When CaMgSe2 (R3m) is calculated with vdW-DF-C09, the formation energy is -1.69 eV/atom. We ran SevenNet-0 (machine-learned potential) on Cd2SeSn2Te3 (Pm) and found that its formation energy is -0.36 eV/atom.